bare α-Al2O3(0001), Cl atom (in Cl3Ge; bonded to Ge; one of 2 alike) of reacted GeCl4 (split into Cl3Ge (on Al and O) and Cl (on Al)), coverage 0.73 per nm² by r²SCAN ΔSCF on r²SCAN+rVV10 geometries (remark: not checked against measurements; other products may be lower) → Cl 2p3/2 binding energy shift relative to Cl bonded to Ge in gas-phase GeCl4 -1.48 eV, Cl 2p3/2 binding-energy shift excluding final-state relaxation, relative to Cl bound to Ge in gaseous GeCl4 -0.53 eV, Cl 2p3/2 core-level shift minus its initial-state part, relative to Cl bonded to Ge in gas-phase GeCl4 -0.95 eV
the reaction CHCHCHC(CH)CHC* + O* → CCHCHC(CH)CHC* + OH* on Ru(0001) by harmonic transition-state theory on RPBE//rev-vdW-DF2 → log10(k_f/s⁻¹) at 200 °C, per site at unit coverages -2.1, log10(k_f/s⁻¹) at 300 °C, per site at unit coverages 0.6, log10(k_f/s⁻¹) at 400 °C, per site at unit coverages 2.5, log10 of the backward rate constant in site⁻¹ s⁻¹ at 300 °C and unit coverages 3.2
gaseous RuH(MeCp) by ωB97X-D3(BJ) → permanent dipole moment 2.43 D
non-crystalline InGaZnO4 formed by cooling at 270 kelvin per picosecond, O atom (bonded to 1 In, 1 Ga and 1 Zn at 1.91 to 2.04 Å), sample 3, generated by quenching, no defect introduced by LAK on r²SCAN geometries (remark: such values missed their lab check; a learned potential made the glass) → ¹⁷O quadrupolar coupling constant C_Q 5.29 MHz